First-principles data

Calculations on C3H8AgN5O2 (No. 4) with r²SCAN+rVV10 shifted to the HSE06 gap yield a refractive index at 589 nm for light polarized along a of 1.66, a refractive index n along [010] at λ = 589 nm of 1.87 and a RI (λ = 589 nm, ⊥ ab plane) of 1.98.